Relaxed structures from a DFT study of the ligand transfer F* + Zn(C2H5)2 → C2H5* + ZnF(C2H5), which hands C2H5 to a top Al atom (originally bonded to 5 F) on α-AlF3(01-12) at its fivefold site

They can include metastable forms and reference structures, such as a clean host or a free molecule. Learned potentials proposed many of the starting structures, and made any amorphous part.

A slab (Al48C4F144H10Zn), relaxed in r2SCAN+rVV10 with the first 56 atoms held:
207
Lattice="13.872 0 0 0.5614 13.8607 0 0 0 27.5" pbc="T T F"
F 6.68 0.451 6
F 13.616 0.451 6.001
F 3.353 3.916 6
F 10.285 3.914 6.001
F 6.958 7.379 6.001
F 13.898 7.383 6
F 3.633 10.847 6
F 10.57 10.849 6
F 1.965 0.369 7.363
F 8.901 0.369 7.363
F 3.991 1.794 7.396
F 10.927 1.794 7.397
F 5.574 3.834 7.363
F 12.509 3.834 7.362
F 0.663 5.26 7.395
F 7.6 5.259 7.396
F 2.246 7.3 7.363
F 9.181 7.299 7.362
F 4.272 8.725 7.396
F 11.207 8.725 7.395
F 5.854 10.765 7.363
F 12.791 10.765 7.363
F 0.944 12.19 7.396
F 7.88 12.19 7.396
Al 0.153 0.141 7.579
Al 7.089 0.141 7.579
Al 3.762 3.606 7.579
Al 10.697 3.606 7.58
Al 0.434 7.072 7.579
Al 7.37 7.071 7.579
Al 4.042 10.536 7.579
Al 10.978 10.537 7.579
Al 3.605 0.18 7.966
Al 10.541 0.18 7.967
Al 0.277 3.646 7.966
Al 7.214 3.645 7.967
Al 3.886 7.111 7.966
Al 10.822 7.111 7.965
Al 0.559 10.576 7.966
Al 7.494 10.576 7.966
F 6.93 1.913 8.076
F 13.866 1.913 8.076
F 2.002 3.298 8.083
F 8.938 3.297 8.086
F 3.603 5.378 8.076
F 10.539 5.378 8.075
F 5.611 6.763 8.085
F 12.546 6.763 8.082
F 7.211 8.843 8.075
F 14.147 8.843 8.077
F 2.283 10.227 8.084
F 9.219 10.228 8.083
F 3.883 12.308 8.076
F 10.819 12.308 8.077
F 5.891 13.693 8.084
F 12.827 13.693 8.084
F 4.144 3.337 9.416
F 0.816 6.8 9.42
F 7.747 6.809 9.424
F 4.42 10.27 9.423
F 11.357 10.266 9.417
F 1.098 13.726 9.418
F 8.026 13.734 9.423
F 11.053 3.367 9.476
F 3.292 0.605 9.615
F 10.227 0.597 9.615
F 6.924 4.075 9.618
F 13.839 4.077 9.609
F 3.568 7.539 9.613
F 10.508 7.513 9.618
F 7.176 11.001 9.614
F 14.116 11 9.615
F 5.457 0.601 10.881
F 12.397 0.584 10.874
F 0.688 2.008 10.861
F 7.604 2.017 10.882
F 2.136 4.066 10.856
F 4.274 5.486 10.876
F 5.732 7.535 10.872
F 12.676 7.523 10.864
F 0.946 8.943 10.881
F 7.878 8.952 10.881
F 2.408 10.992 10.876
F 9.341 10.998 10.875
F 4.555 12.413 10.882
F 11.493 12.403 10.868
F 9.077 4.069 10.97
F 11.214 5.474 10.962
Al 0.275 0.275 11.129
Al 7.212 0.28 11.139
Al 3.884 3.744 11.128
Al 0.55 7.201 11.133
Al 7.486 7.211 11.141
Al 4.16 10.674 11.138
Al 11.094 10.671 11.132
Al 3.744 0.283 11.348
Al 10.68 0.269 11.349
Al 0.425 3.738 11.33
Al 10.83 3.732 11.259
Al 4.022 7.214 11.346
Al 0.694 10.672 11.347
Al 7.629 10.679 11.349
Al 7.355 3.75 11.356
Al 10.958 7.209 11.354
F 3.492 2.046 11.613
F 10.433 2.011 11.632
F 5.592 3.423 11.594
F 12.573 3.387 11.614
F 7.089 5.517 11.613
F 14.052 5.5 11.619
F 2.269 6.889 11.611
F 9.199 6.9 11.621
F 3.771 8.977 11.617
F 10.704 8.979 11.592
F 5.874 10.355 11.614
F 12.814 10.35 11.61
F 7.375 12.441 11.613
F 14.325 12.437 11.618
F 2.553 13.815 11.613
F 9.484 13.803 11.61
F 6.905 0.74 12.878
F 13.84 0.757 12.864
F 3.571 4.211 12.866
F 7.159 7.686 12.873
F 14.112 7.661 12.873
F 3.849 11.142 12.876
F 10.787 11.128 12.871
F 0.871 3.462 13.046
F 10.62 4.105 13.008
F 4.135 0.01 13.07
F 7.68 3.471 13.071
F 4.409 6.942 13.068
F 11.373 7.019 13.062
F 1.089 10.39 13.065
F 8.011 10.406 13.071
F 11.624 13.803 13.062
F 2.123 0.645 14.407
F 4.278 2.147 14.41
F 11.23 2.063 14.36
F 5.719 4.125 14.419
F 12.752 4.121 14.399
F 7.865 5.635 14.426
F 2.392 7.582 14.403
F 9.315 7.64 14.402
F 4.54 9.08 14.42
F 5.998 11.04 14.43
F 12.949 11.044 14.399
F 1.248 12.532 14.377
F 8.144 12.541 14.405
Al 0.385 0.403 14.499
Al 7.305 0.42 14.529
F 9.049 0.623 14.472
Al 3.993 3.886 14.509
F 0.97 5.614 14.472
Al 0.65 7.358 14.519
Al 7.582 7.365 14.519
F 11.5 9.09 14.452
Al 4.258 10.817 14.524
Al 11.2 10.818 14.519
Al 10.978 3.82 14.828
Al 0.584 3.85 14.838
Al 3.886 0.401 14.906
Al 10.836 0.389 14.889
Al 7.487 3.868 14.901
Al 4.155 7.332 14.904
Al 11.078 7.337 14.889
Al 0.834 10.799 14.896
Al 7.768 10.8 14.912
F 9.218 3.511 15.024
F 10.718 5.604 15
F 5.674 0.079 15.103
F 12.652 0.058 15.094
F 0.26 2.052 15.138
F 7.139 2.056 15.136
F 2.368 3.541 15.086
F 3.836 5.529 15.121
F 5.95 7.035 15.1
F 12.907 7.017 15.11
F 0.523 9.001 15.134
F 7.436 9.007 15.14
F 2.633 10.487 15.1
F 9.568 10.492 15.089
F 11.078 12.45 15.138
F 4.123 12.464 15.132
F 3.573 0.828 16.487
F 10.611 0.753 16.507
F 0.392 4.199 16.511
F 7.176 4.28 16.489
F 3.842 7.731 16.49
F 10.817 7.717 16.495
F 0.548 11.239 16.476
F 7.491 11.226 16.496
H 11.941 2.665 16.748
C 11.394 3.63 16.828
H 12.008 4.546 16.898
H 9.591 2.719 17.588
H 9.572 4.477 17.629
C 10.2 3.599 17.786
Zn 13.1 3.402 18.123
H 2.093 2.327 18.376
H 10.465 3.579 18.847
H 2.14 4.015 18.87
C 1.853 3.012 19.192
C 0.378 2.944 19.595
H 0.105 1.941 19.932
H 2.497 2.744 20.034
H 0.162 3.62 20.425

A slab (Al48C4F144H10Zn), relaxed in r2SCAN+rVV10 with the first 56 atoms held:
207
Lattice="13.872 0 0 0.5614 13.8607 0 0 0 27.5" pbc="T T F"
F 6.68 0.451 6
F 13.616 0.451 6.001
F 3.353 3.916 6
F 10.285 3.914 6.001
F 6.958 7.379 6.001
F 13.898 7.383 6
F 3.633 10.847 6
F 10.57 10.849 6
F 1.965 0.369 7.363
F 8.901 0.369 7.363
F 3.991 1.794 7.396
F 10.927 1.794 7.397
F 5.574 3.834 7.363
F 12.509 3.834 7.362
F 0.663 5.26 7.395
F 7.6 5.259 7.396
F 2.246 7.3 7.363
F 9.181 7.299 7.362
F 4.272 8.725 7.396
F 11.207 8.725 7.395
F 5.854 10.765 7.363
F 12.791 10.765 7.363
F 0.944 12.19 7.396
F 7.88 12.19 7.396
Al 0.153 0.141 7.579
Al 7.089 0.141 7.579
Al 3.762 3.606 7.579
Al 10.697 3.606 7.58
Al 0.434 7.072 7.579
Al 7.37 7.071 7.579
Al 4.042 10.536 7.579
Al 10.978 10.537 7.579
Al 3.605 0.18 7.966
Al 10.541 0.18 7.967
Al 0.277 3.646 7.966
Al 7.214 3.645 7.967
Al 3.886 7.111 7.966
Al 10.822 7.111 7.965
Al 0.559 10.576 7.966
Al 7.494 10.576 7.966
F 6.93 1.913 8.076
F 13.866 1.913 8.076
F 2.002 3.298 8.083
F 8.938 3.297 8.086
F 3.603 5.378 8.076
F 10.539 5.378 8.075
F 5.611 6.763 8.085
F 12.546 6.763 8.082
F 7.211 8.843 8.075
F 14.147 8.843 8.077
F 2.283 10.227 8.084
F 9.219 10.228 8.083
F 3.883 12.308 8.076
F 10.819 12.308 8.077
F 5.891 13.693 8.084
F 12.827 13.693 8.084
F 4.144 3.337 9.415
F 0.815 6.802 9.419
F 7.745 6.808 9.423
F 4.421 10.27 9.423
F 11.358 10.264 9.414
F 1.09 13.734 9.433
F 8.029 13.733 9.42
F 11.049 3.364 9.478
F 3.297 0.603 9.616
F 10.231 0.607 9.612
F 6.925 4.076 9.617
F 13.84 4.067 9.612
F 3.568 7.54 9.613
F 10.506 7.515 9.617
F 7.175 11.004 9.613
F 14.115 11.001 9.614
F 5.462 0.601 10.887
F 12.402 0.586 10.905
F 0.686 2.004 10.889
F 7.607 2.017 10.876
F 2.135 4.065 10.855
F 4.273 5.487 10.876
F 5.73 7.537 10.871
F 12.672 7.526 10.864
F 0.946 8.943 10.874
F 7.877 8.953 10.875
F 2.41 10.992 10.876
F 9.342 10.998 10.869
F 4.563 12.412 10.883
F 11.495 12.404 10.857
F 9.074 4.067 10.973
F 11.209 5.473 10.96
Al 7.215 0.28 11.134
Al 3.88 3.744 11.128
Al 0.547 7.202 11.133
Al 7.483 7.211 11.139
Al 4.161 10.674 11.138
Al 11.095 10.67 11.125
Al 0.283 0.271 11.16
Al 10.68 0.271 11.333
Al 0.423 3.739 11.34
Al 10.827 3.733 11.262
Al 4.02 7.214 11.347
Al 0.696 10.67 11.344
Al 7.629 10.679 11.344
Al 3.748 0.282 11.35
Al 7.352 3.751 11.355
Al 10.956 7.207 11.353
F 3.493 2.043 11.613
F 10.43 2.008 11.638
F 5.591 3.421 11.589
F 12.567 3.388 11.614
F 7.086 5.518 11.613
F 14.045 5.505 11.611
F 2.267 6.891 11.611
F 9.196 6.901 11.618
F 3.772 8.979 11.616
F 10.703 8.98 11.594
F 12.812 10.35 11.609
F 5.876 10.355 11.615
F 7.38 12.442 11.613
F 14.324 12.428 11.621
F 2.564 13.802 11.616
F 9.488 13.801 11.603
F 6.933 0.745 12.876
F 13.878 0.712 12.91
F 3.58 4.211 12.865
F 7.158 7.69 12.871
F 14.113 7.675 12.87
F 3.851 11.144 12.878
F 10.784 11.142 12.861
F 0.87 3.478 13.045
F 10.606 4.1 13.013
F 4.14 0.008 13.073
F 7.667 3.471 13.071
F 4.405 6.947 13.069
F 11.366 6.999 13.059
F 1.091 10.383 13.064
F 8.016 10.401 13.065
F 11.601 13.796 13.054
F 11.214 2.047 14.415
F 4.292 2.146 14.405
F 5.714 4.128 14.442
F 12.73 4.151 14.353
F 0.978 5.629 14.426
F 7.86 5.636 14.424
F 2.394 7.6 14.418
F 9.314 7.637 14.392
F 4.547 9.085 14.422
F 11.512 9.085 14.394
F 6.005 11.046 14.43
F 12.947 11.051 14.395
F 1.257 12.519 14.379
F 8.171 12.539 14.379
Al 7.307 0.413 14.526
F 2.148 0.656 14.454
Al 3.982 3.885 14.512
Al 0.65 7.358 14.517
Al 7.583 7.367 14.515
Al 4.262 10.82 14.524
Al 11.204 10.801 14.499
Al 0.414 0.397 14.581
F 9.06 0.621 14.551
Al 10.841 0.353 14.839
Al 10.983 3.848 14.834
Al 0.563 3.88 14.85
Al 3.907 0.404 14.909
Al 7.482 3.872 14.902
Al 4.155 7.333 14.909
Al 11.084 7.344 14.884
Al 0.838 10.794 14.889
Al 7.777 10.799 14.899
F 9.212 3.518 15.013
F 10.716 5.617 15.036
F 5.691 0.05 15.087
F 12.625 0.035 15.07
F 7.137 2.049 15.133
F 0.206 2.074 15.086
F 2.364 3.531 15.076
F 3.829 5.533 15.118
F 5.952 7.038 15.096
F 12.904 7.024 15.104
F 0.516 9.005 15.132
F 7.438 9.011 15.141
F 2.636 10.487 15.107
F 9.577 10.476 15.077
F 11.068 12.437 15.132
F 4.128 12.464 15.142
F 10.676 0.653 16.537
F 3.68 0.827 16.505
F 0.357 4.22 16.481
F 7.202 4.269 16.5
F 3.867 7.736 16.498
F 10.814 7.801 16.468
F 0.531 11.229 16.472
F 7.52 11.251 16.481
H 1.114 13.552 16.617
H 12.413 3.166 16.657
C 11.369 3.522 16.812
H 10.588 2.777 17.032
H 1.298 1.247 17.192
C 0.838 0.307 17.493
H 12.078 5.452 17.482
Zn 12.144 1.637 17.668
C 11.354 4.699 17.788
H 10.371 5.17 17.785
H 2.187 13.568 17.955
C 13.503 0.486 18.417
H 13.612 13.379 18.643
H 11.586 4.427 18.821
H 13.84 0.918 19.361

A slab (Al48C4F144H10Zn), relaxed in r2SCAN+rVV10 with the first 56 atoms held:
207
Lattice="13.872 0 0 0.5614 13.8607 0 0 0 27.5" pbc="T T F"
F 6.68 0.451 6
F 13.616 0.451 6.001
F 3.353 3.916 6
F 10.285 3.914 6.001
F 6.958 7.379 6.001
F 13.898 7.383 6
F 3.633 10.847 6
F 10.57 10.849 6
F 1.965 0.369 7.363
F 8.901 0.369 7.363
F 3.991 1.794 7.396
F 10.927 1.794 7.397
F 5.574 3.834 7.363
F 12.509 3.834 7.362
F 0.663 5.26 7.395
F 7.6 5.259 7.396
F 2.246 7.3 7.363
F 9.181 7.299 7.362
F 4.272 8.725 7.396
F 11.207 8.725 7.395
F 5.854 10.765 7.363
F 12.791 10.765 7.363
F 0.944 12.19 7.396
F 7.88 12.19 7.396
Al 0.153 0.141 7.579
Al 7.089 0.141 7.579
Al 3.762 3.606 7.579
Al 10.697 3.606 7.58
Al 0.434 7.072 7.579
Al 7.37 7.071 7.579
Al 4.042 10.536 7.579
Al 10.978 10.537 7.579
Al 3.605 0.18 7.966
Al 10.541 0.18 7.967
Al 0.277 3.646 7.966
Al 7.214 3.645 7.967
Al 3.886 7.111 7.966
Al 10.822 7.111 7.965
Al 0.559 10.576 7.966
Al 7.494 10.576 7.966
F 6.93 1.913 8.076
F 13.866 1.913 8.076
F 2.002 3.298 8.083
F 8.938 3.297 8.086
F 3.603 5.378 8.076
F 10.539 5.378 8.075
F 5.611 6.763 8.085
F 12.546 6.763 8.082
F 7.211 8.843 8.075
F 14.147 8.843 8.077
F 2.283 10.227 8.084
F 9.219 10.228 8.083
F 3.883 12.308 8.076
F 10.819 12.308 8.077
F 5.891 13.693 8.084
F 12.827 13.693 8.084
F 4.136 3.341 9.422
F 11.065 3.348 9.443
F 0.811 6.803 9.423
F 7.747 6.809 9.42
F 4.42 10.271 9.424
F 11.359 10.262 9.418
F 1.099 13.731 9.419
F 8.018 13.748 9.444
F 3.309 0.605 9.619
F 10.231 0.606 9.612
F 6.906 4.067 9.613
F 13.841 4.069 9.615
F 3.567 7.538 9.614
F 10.506 7.523 9.616
F 7.181 10.995 9.615
F 14.119 11 9.615
F 5.467 0.605 10.926
F 12.402 0.592 10.87
F 0.681 2.013 10.878
F 7.603 2.015 10.919
F 2.127 4.068 10.878
F 9.07 4.063 10.915
F 4.269 5.487 10.881
F 11.208 5.473 10.914
F 5.73 7.539 10.872
F 12.67 7.522 10.873
F 0.945 8.944 10.883
F 7.884 8.947 10.881
F 2.412 10.994 10.88
F 9.347 10.988 10.875
F 4.563 12.413 10.886
F 11.504 12.401 10.865
Al 0.281 0.275 11.134
Al 3.875 3.745 11.138
Al 0.548 7.203 11.14
Al 7.483 7.213 11.135
Al 4.165 10.675 11.141
Al 11.099 10.666 11.131
Al 7.219 0.272 11.188
Al 10.821 3.731 11.185
Al 10.687 0.269 11.336
Al 7.344 3.753 11.339
Al 4.019 7.215 11.349
Al 0.698 10.673 11.349
Al 3.751 0.283 11.358
Al 0.417 3.741 11.354
Al 10.955 7.204 11.351
Al 7.633 10.674 11.353
F 3.486 2.047 11.616
F 10.436 2.022 11.623
F 5.587 3.429 11.601
F 12.549 3.4 11.608
F 7.085 5.521 11.594
F 14.037 5.505 11.617
F 2.266 6.889 11.612
F 9.198 6.89 11.613
F 3.769 8.977 11.616
F 10.71 8.97 11.606
F 5.878 10.346 11.614
F 12.817 10.347 11.61
F 7.383 12.426 11.619
F 14.323 12.437 11.615
F 2.557 13.811 11.608
F 9.507 13.793 11.606
F 6.969 0.676 12.941
F 13.852 0.744 12.869
F 10.574 4.149 12.935
F 3.565 4.213 12.877
F 7.165 7.677 12.874
F 14.109 7.666 12.878
F 3.86 11.143 12.879
F 10.791 11.127 12.867
F 7.692 3.533 13.049
F 4.123 0.015 13.079
F 0.807 3.475 13.077
F 4.407 6.941 13.069
F 11.35 6.951 13.066
F 1.091 10.393 13.068
F 8.018 10.394 13.075
F 11.654 13.832 13.05
F 2.133 0.648 14.432
F 9.103 0.655 14.45
F 11.224 2.093 14.431
F 4.275 2.163 14.424
F 12.674 4.097 14.447
F 5.698 4.168 14.45
F 0.936 5.608 14.443
F 2.386 7.576 14.407
F 9.321 7.594 14.399
F 4.546 9.081 14.404
F 11.497 9.062 14.408
F 6.01 11.038 14.446
F 12.949 11.024 14.405
F 1.256 12.53 14.388
F 8.191 12.52 14.425
Al 0.4 0.406 14.512
Al 3.963 3.895 14.527
F 7.86 5.634 14.45
Al 0.644 7.345 14.528
Al 7.579 7.369 14.523
Al 4.266 10.819 14.529
Al 11.205 10.789 14.509
Al 10.932 3.847 14.648
Al 7.346 0.402 14.655
Al 3.899 0.404 14.917
Al 10.861 0.352 14.862
Al 0.546 3.854 14.926
Al 7.459 3.882 14.867
Al 4.148 7.34 14.906
Al 11.084 7.322 14.898
Al 0.843 10.791 14.901
Al 7.783 10.8 14.919
F 7.108 2.11 15.006
F 9.233 3.515 14.978
F 12.65 0.04 15.064
F 5.669 0.063 15.088
F 0.241 2.044 15.134
F 2.346 3.548 15.106
F 3.815 5.543 15.132
F 10.746 5.549 15.083
F 5.949 7.036 15.098
F 12.889 7.017 15.102
F 0.521 8.992 15.136
F 7.452 9.003 15.145
F 2.639 10.478 15.1
F 9.583 10.461 15.096
F 11.073 12.433 15.108
F 4.124 12.461 15.138
H 7.975 0.14 16.509
F 10.672 0.664 16.512
F 3.617 0.824 16.503
H 11.249 3.295 16.527
F 0.279 4.249 16.522
F 7.27 4.198 16.5
F 10.79 7.735 16.484
F 3.857 7.764 16.488
F 0.546 11.232 16.477
F 7.511 11.206 16.511
H 6.796 1.228 17.319
H 10.184 4.515 17.307
C 7.79 0.787 17.418
Zn 9.221 2.131 17.434
C 10.61 3.518 17.435
H 12.405 4.253 18.459
H 7.617 12.872 18.472
C 11.613 3.515 18.591
C 8.373 13.652 18.58
H 12.086 2.539 18.709
H 9.344 13.162 18.671
H 7.619 0.32 19.516
H 11.092 3.743 19.523

A slab (Al48C2F143H5), relaxed in r2SCAN+rVV10 with the first 56 atoms held:
198
Lattice="13.872 0 0 0.5614 13.8607 0 0 0 27.5" pbc="T T F"
F 6.68 0.451 6
F 13.616 0.451 6.001
F 3.353 3.916 6
F 10.285 3.914 6.001
F 6.958 7.379 6.001
F 13.898 7.383 6
F 3.633 10.847 6
F 10.57 10.849 6
F 1.965 0.369 7.363
F 8.901 0.369 7.363
F 3.991 1.794 7.396
F 10.927 1.794 7.397
F 5.574 3.834 7.363
F 12.509 3.834 7.362
F 0.663 5.26 7.395
F 7.6 5.259 7.396
F 2.246 7.3 7.363
F 9.181 7.299 7.362
F 4.272 8.725 7.396
F 11.207 8.725 7.395
F 5.854 10.765 7.363
F 12.791 10.765 7.363
F 0.944 12.19 7.396
F 7.88 12.19 7.396
Al 0.153 0.141 7.579
Al 7.089 0.141 7.579
Al 3.762 3.606 7.579
Al 10.697 3.606 7.58
Al 0.434 7.072 7.579
Al 7.37 7.071 7.579
Al 4.042 10.536 7.579
Al 10.978 10.537 7.579
Al 3.605 0.18 7.966
Al 10.541 0.18 7.967
Al 0.277 3.646 7.966
Al 7.214 3.645 7.967
Al 3.886 7.111 7.966
Al 10.822 7.111 7.965
Al 0.559 10.576 7.966
Al 7.494 10.576 7.966
F 6.93 1.913 8.076
F 13.866 1.913 8.076
F 2.002 3.298 8.083
F 8.938 3.297 8.086
F 3.603 5.378 8.076
F 10.539 5.378 8.075
F 5.611 6.763 8.085
F 12.546 6.763 8.082
F 7.211 8.843 8.075
F 14.147 8.843 8.077
F 2.283 10.227 8.084
F 9.219 10.228 8.083
F 3.883 12.308 8.076
F 10.819 12.308 8.077
F 5.891 13.693 8.084
F 12.827 13.693 8.084
F 4.141 3.341 9.421
F 0.818 6.806 9.421
F 7.741 6.805 9.429
F 4.42 10.272 9.425
F 11.352 10.267 9.417
F 1.098 13.733 9.424
F 8.022 13.726 9.42
F 11.049 3.372 9.486
F 3.297 0.612 9.616
F 10.226 0.59 9.616
F 6.89 4.114 9.588
F 13.865 4.067 9.62
F 3.578 7.538 9.616
F 10.502 7.505 9.618
F 7.177 10.993 9.618
F 14.117 11.001 9.615
F 7.605 2.016 10.839
F 5.46 0.602 10.883
F 12.397 0.589 10.878
F 0.697 2.011 10.875
F 2.154 4.079 10.91
F 9.067 4.067 10.943
F 4.286 5.488 10.884
F 5.737 7.529 10.891
F 12.672 7.526 10.858
F 0.949 8.948 10.881
F 7.867 8.941 10.914
F 2.409 10.997 10.876
F 9.333 10.993 10.877
F 4.558 12.418 10.88
F 11.486 12.4 10.87
F 11.209 5.47 10.976
Al 0.274 0.281 11.143
Al 7.212 0.274 11.134
Al 3.891 3.746 11.137
Al 0.546 7.205 11.139
Al 7.488 7.202 11.147
Al 4.156 10.68 11.14
Al 11.092 10.667 11.134
Al 3.742 0.285 11.348
Al 7.353 3.748 11.259
Al 10.832 3.73 11.295
Al 10.683 0.267 11.355
Al 0.427 3.739 11.363
Al 4.017 7.219 11.352
Al 10.961 7.205 11.356
Al 0.692 10.676 11.351
Al 7.625 10.678 11.356
F 10.415 2.006 11.624
F 3.502 2.051 11.624
F 5.615 3.405 11.562
F 12.572 3.384 11.625
F 7.092 5.494 11.616
F 14.046 5.506 11.614
F 2.271 6.891 11.612
F 9.194 6.889 11.619
F 3.773 8.981 11.618
F 10.695 8.974 11.583
F 12.812 10.349 11.608
F 5.871 10.359 11.616
F 7.372 12.443 11.625
F 14.323 12.44 11.615
F 2.558 13.816 11.616
F 9.476 13.805 11.608
F 13.846 0.746 12.881
F 6.904 0.778 12.878
F 3.727 4.222 12.903
F 7.154 7.594 12.908
F 14.11 7.683 12.87
F 10.776 11.115 12.868
F 3.851 11.153 12.88
F 7.643 3.455 13.001
F 10.56 4.077 13.027
F 4.141 0.01 13.069
F 0.889 3.458 13.058
F 4.407 6.958 13.077
F 11.368 7.02 13.06
F 1.093 10.411 13.068
F 8.001 10.387 13.076
F 11.628 13.805 13.06
F 2.13 0.647 14.429
F 9.032 0.646 14.393
F 11.191 2.064 14.373
F 4.346 2.16 14.355
F 12.756 4.13 14.35
F 0.985 5.63 14.361
F 2.389 7.6 14.418
F 9.278 7.56 14.38
F 4.535 9.094 14.432
F 11.473 9.078 14.438
F 5.998 11.041 14.423
F 12.94 11.032 14.396
F 8.152 12.529 14.376
F 1.227 12.553 14.413
Al 0.37 0.432 14.536
Al 7.32 0.393 14.515
Al 0.638 7.347 14.521
Al 4.254 10.835 14.532
Al 11.194 10.807 14.519
Al 3.992 3.872 14.571
Al 7.566 7.365 14.566
Al 7.543 3.769 14.693
F 7.781 5.558 14.714
Al 3.891 0.415 14.894
Al 10.826 0.4 14.907
Al 0.564 3.884 14.892
F 5.791 4.08 14.86
Al 11.081 7.312 14.898
Al 4.126 7.356 14.911
Al 0.822 10.804 14.906
Al 7.768 10.799 14.912
Al 11.065 3.807 14.977
F 10.701 5.595 14.986
F 5.7 0.096 15.094
F 12.629 0.081 15.124
F 0.263 2.074 15.144
F 2.389 3.514 15.078
F 9.162 3.532 15.114
F 3.86 5.534 15.114
F 5.932 7.047 15.121
F 12.897 7.017 15.113
F 0.519 9.001 15.12
F 2.631 10.511 15.105
F 9.556 10.484 15.09
F 11.062 12.445 15.106
F 4.144 12.484 15.147
F 7.169 2.078 15.177
F 7.436 9.005 15.161
F 10.435 0.698 16.495
F 3.658 0.911 16.464
F 0.458 4.359 16.479
F 3.857 7.731 16.507
F 10.739 7.749 16.469
F 0.53 11.219 16.487
F 7.474 11.25 16.485
C 11.375 3.637 16.901
H 11.93 2.727 17.15
H 12.043 4.455 17.192
H 9.467 2.841 17.616
H 9.542 4.615 17.598
C 10.12 3.701 17.785
H 10.366 3.707 18.85
